Computed values

1. tetragonal PbTiO<sub>3</sub>(001) thin film (space group P4mm) with aluminum (001) top and bottom electrodes shorted together, film of 16 cation layers, bottom termination TiO<sub>2</sub>, top termination PbO, face-centred cubic Al electrodes matched to the film lattice, ideal abrupt interfaces, single-domain, P directed away from the bottom interface, planes numbered from the bottom interface: r²SCAN+rVV10 (remark: not checked against measurements) average atoms-in-molecules (AIM) charge per cation in cation layer 13 2.28 e, average atoms-in-molecules (AIM) charge per cation in cation layer 14 1.42 e, average atoms-in-molecules (AIM) charge per cation in cation layer 15 2.28 e, average atoms-in-molecules (AIM) charge per cation in cation layer 16 0.85 e